Simulation summary

Calculations on gaseous P (name: phosphorus atom) with ωB97M-V//ωB97X-D3(BJ) (remark: not checked against measurements) yield an adiabatic ionization energy of 10.25 eV.
With r2SCAN on HSE06 geometries, we obtain for interstitial H next to interstitial H in h-BN (P63/mmc) (at the measured lattice, charge +1, spin 1/2, about Cs symmetry, nucleus: B with 3 N at 1.44 to 1.45 Å, 3.03 Å from the atom with the most spin, mean of 2 alike) (remark: this charge is never the stable one; in a test radical the isotropic part was over 25% off the all-electron value) an isotropic ¹¹B hyperfine coupling a of -6.17 MHz and an axial ¹¹B hyperfine coupling b (A∥ = a + 2b) of 0.93 MHz.
With scalar-relativistic r2SCAN, we obtain for an isolated pair of neutral P and Tc atoms (lowest electronic state found) an energy of the next electron configuration found above the lowest (0.3 Å apart) of 0.99 eV, an energy of the next electron configuration found above the lowest (0.35 Å apart) of 0.19 eV, an energy of the next electron configuration found above the lowest (0.4 Å apart) of 0.15 eV, an energy of the next electron configuration found above the lowest (0.45 Å apart) of 0.28 eV, an energy of the next electron configuration found above the lowest (0.5 Å apart) of 0.04 eV and an energy of the next electron configuration found above the lowest (0.6 Å apart) of 0.08 eV.
With ωB97M-V/SMD//B3LYP-D4, we obtain for the aqueous cleavage of the Si-N bond of Si(NHSiH3)(OH)2-NHSiH3 (a cluster model of silicon nitride) by water (helped by H3PO4) (3 further explicit waters, etchant at 1 mol/L, associative path) (remark: this method missed its lab check; ωB97M-V's Si-N barriers are far below those from measured etch rates) a Gibbs energy barrier at 25 °C (largest rise from the reactants or any minimum reached first, even off the path) of 52.9 kJ/mol, a log10 of the Eyring rate per bond in s⁻¹ (25 °C, 1 mol/L of etchant) of 3.5 and a log10 of the second-order Eyring rate constant per bond in L mol⁻¹ s⁻¹ (25 °C, dilute limit) of 3.9.
Calculations on the gas-phase dissociative ionization e⁻ + n-C6H14 → CH3CHCH2CH2CH2CH3⁺ + H + 2 e⁻ (parent molecule: hexane) with ωB97M-V//ωB97X-D3(BJ) yield a thermochemical threshold energy at 0 K of 11.06 eV.
Calculations on Hf(NO3)4 adsorbed on a full inhibitor layer of acetylacetone (enol) (bound by Hacac → C5H7O2* + ½ H2; 2.7 per nm²), less one molecule per cell, on bare Cu(111) (1.48 nm² cell) with r2SCAN+rVV10 (remark: not checked against measurements) yield a molecular adsorption energy (negative if bound) of -2.08 eV.
Calculations on Ru at the [1-10] Σ11 (332) symmetric tilt grain boundary in bcc Mo (one solute atom per 0.93 nm²) with DFT-PBEsol (remark: only its sign in r2SCAN was checked against measurements) yield a Rice-Wang change in the work of separation per solute atom (negative if embrittling) (solute at its most stable site on either fracture surface) of 0.52 eV.
Calculations on a freestanding (001)-oriented Hf0.5Zr0.5O2 thin film 6 cation layers thick, cut from the ferroelectric orthorhombic Pca2_1 phase (polar axis c, Hf and Zr in alternate planes, 1×2 cell, with 2 × (OH⁻ added on the positive face and H⁺ added on the negative face), doped with 2 N for O and 1 O vacancy per 53 Å² cell, dopants in the outermost cation layer at the polarization's negative face) with PBEsol on r2SCAN+rVV10 geometries (remark: not checked against measurements; includes a lasting rearrangement of the host; sensitive to the arrangement of H) yield a change on doping in the vacuum-level step (polarization's positive face minus polarization's negative face) of -1.01 eV.